When the F-S pair, with F off-centre on a vacant Ru site and S on the Ru site, in hexagonal Ru (space group P63/mmc) (96-site supercell) is calculated with r2SCAN meta-GGA (remark: not checked against measurements; may include binding to the vacancy beside F; the two sharing one site, which wasn't tried, may be lower; the interaction reaches far, so further shells and periodic images may matter; only an order of magnitude, with no vibrational entropy), the log10 of the equilibrium association constant K = [XY]/([X][Y]) in dilute solution at 100 °C (pair and free-solute concentrations per host atom) is 19.1 and the log10 of the equilibrium association constant K = [XY]/([X][Y]) in dilute solution at 400 °C (pair and free-solute concentrations per host atom) is 10.6. We ran r²SCAN on HSE06 geometries on the complex formed by Ca incorporated on the Hf sublattice and S incorporated on the O sublattice (Ca_Hf–S_O) in m-HfO2 (charge +1, spin 1/2, on the O site with 3 Hf at a mean 2.08 Å, about C1 symmetry, nucleus: Ca with 6 O at 2.15 to 2.42 Å and 1 S at 2.68 Å, part of the defect, 2.68 Å from the atom with the most spin) (remark: this charge is never the stable one) and found that its quadrupole coupling constant e²qQ/h of ⁴³Ca is -3.36 MHz and its net spin within the atom's Voronoi cell is 0.020 electrons. We ran DFT-LDA on wurtzite Al0.75Sc0.25N with Ca on 8.33% of the cation sites and Ti on 8.33% of the cation sites (stress-free, one quasi-random Al28Sc12Ti4Ca4N48 cell, uniform polarization reversal through the layered hexagonal structure) (remark: not checked against measurements) and found that its ferroelectric switching barrier is 47.6 meV per formula unit, its energy of the switched state relative to the initial state, with the dopant sites unchanged is 17.8 meV per formula unit and its Ps = ΔP/2 along the c axis is 103.7 μC/cm². We ran ωB97M-V//r²SCAN+rVV10 on the etch step (*N)2SiF2 + HF(g) + NH3(g) → (*N)SiF3 + *NH + NH3(g) (HF breaking the Si-N back bond, with NH3 as the proton's relay; once the site has reacted with 1 HF; the site also has a dative bond to *NH2) on β-phase Si3N4(0001) with mixed surface termination, 6.0 NH2 plus 6.0 NH per nm² (1.50 nm² cell) (remark: r2SCAN+rVV10 missed its lab check on barriers) and found that its barrier height measured from the adsorbed state is 1.43 eV, its TS energy relative to separated reactants is 0.13 eV and its reverse barrier from the adsorbed products is 1.21 eV. We ran RPBE//r²SCAN+rVV10 on the reaction HfCl3* → HfCl2* + Cl* (further dissociation; following HfCl4 → HfCl3* + Cl*; the grafted Hf is bonded to one N of the surface) on bare cubic TaN(100), distorted (1.54 nm² cell) (remark: not checked against measurements; its electronic state is in doubt; the ideal slab's distortion is peculiar to this cell) and found that its reaction energy (ΔE_rxn) is 0.54 eV and its reaction energy to the product, at the best site found is 0.22 eV. We ran a mean-field microkinetic model on optB88-vdW//rev-vdW-DF2 (worse than guessing on published processes) on thermal ALD of MoSi2 on Si-terminated hexagonal MoSi2(10-11) from MoF5, then SiCl4, then H2 (doses: 10 Pa for 2 s then 100 Pa for 10 s then 100 Pa for 10 s, with 5 s purges) (remark: this model missed its lab check; saturation is unsure, as dense layers rebuild the surface; no growth of MoSi2; that may be false, as this functional puts deposition too far uphill) and found that its net growth per cycle (GPC) of Mo at 100 °C is 0.00 atoms/nm², its net growth per cycle (GPC) of Si at 100 °C is 0.00 atoms/nm², its net growth per cycle (GPC) of Mo at 200 °C is 0.00 atoms/nm², its net growth per cycle (GPC) of Si at 200 °C is 0.00 atoms/nm², its net growth per cycle (GPC) of Mo at 300 °C is 0.00 atoms/nm² and its net growth per cycle (GPC) of Si at 300 °C is 0.00 atoms/nm². We ran HSE06 hybrid DFT on Re incorporated on the Al sublattice (Re_Al) in sapphire (Al2O3) (charge -1, spin 1/2, about C1 symmetry, nucleus: O with 3 Al at 1.79 to 1.94 Å and 1 Re at 2.08 Å, 2.08 Å from the atom with the most spin) and found that its smallest-magnitude principal value of the ¹⁷O hyperfine tensor is 7.23 MHz, its oxygen-17 hyperfine interaction tensor eigenvalue with the middle absolute value is -8.27 MHz, its largest-magnitude principal value of the ¹⁷O hyperfine tensor is 8.85 MHz and its A_iso^core(¹⁷O) is 2.68 MHz. We ran LDA + Kubo-Greenwood on PBEsol geometries on amorphous Co65Mo35 (a-Co65Mo35) (melt-quenched, begun with parallel moments, atoms at rest) (remark: the same calculation in PBEsol missed its lab check on glasses; a learned potential made the glass) and found that its spin-resolved residual resistivity, spin parallel to the initial moments is 210 uOhm cm and its ρ0 of the antiparallel-spin channel alone, relative to the starting moments is 210 uOhm cm.